Computed values

Task: estimate the LDA (VWN) result for NiRbO6I in No. 149.
Answer: theoretical E_gap 1.2 eV

Q: What does r2SCAN+SOC give for VZr4Ge3 in No. 140?
A: The N(E) within ~0.4 eV of E_F is 0.664 states/eV per atom.

Task: estimate the r²SCAN result for CsAuS2O8 in P-1 (remark: doubtful).
Answer: average electron effective mass 5.12 m₀

Q: What does BLYP give for Co3Pt2 in No. 164?
A: The mean atomic volume is 16 A^3/atom.

Task: estimate the RS-DDH result for C17H22O5S in P1.
Answer: theoretical direct band gap 6.136 eV

Q: What does r²SCAN give for PbAg2BeS4 in No. 121?
A: The elastic constant C33 is 89.18 GPa, the elastic constant C44 is 24.71 GPa, the Poisson's ratio (Voigt–Reuss–Hill average) is 0.366, the longitudinal wave velocity of the polycrystalline aggregate is 4.056 km/s, the aggregate shear-wave velocity V_S is 1.865 km/s and the Θ_D (elastic) is 223.8 K.

Q: What does BLYP give for Cu4ZrIn in No. 216?
A: The mean atomic volume is 16 A^3/atom.

Task: estimate the PBEsol result for InScNa2Cl6 in No. 146 (R3 ordering, 100% unlike pairs).
Answer: mean atomic volume 27 A^3/atom